Computed values

ordered InP0.5As0.5 (Pca2_1), (100) surface, 7.3 Å slab by GAM -> ionization energy 5.2 eV
Li2SrGeS4 (I-42m), (100) surface, 16.3 Å slab by PBEsol -> ionization energy 6.4 eV
MgCd3Se3Te (P3m1), (11-20) surface, 4.4 Å slab by r2SCAN -> ionization energy 6.1 eV
Rb2LiAlH6 (rubidium lithium aluminum hydride) (Fm-3m), (110) surface, 5.6 Å slab by PBEsol -> ionization energy 4.1 eV